Simulation summary

Mg32Nb15SbO72 [P3]
functional: hybrid DFT (HSE06)
calculated fundamental gap including spin–orbit effects: 5.27 eV

BaCaHf2O6 [I4mm]
functional: DFT (r2SCAN)
crystal density: 7.34 g/cc
formation energy with respect to competing phases: 76 meV per atom
cohesive energy (E_coh): 6.97 eV atom⁻¹

TlBF4 [Pnma]
functional: r2SCAN+rVV10
crystal density: 5.47 g/cc
formation energy with respect to competing phases: -154 meV per atom
cohesive energy (E_coh): 4.88 eV atom⁻¹

BaZnOTe [Cmcm]
functional: an optimally tuned hybrid with spin-orbit coupling
calculated electronic band gap: 2.8 eV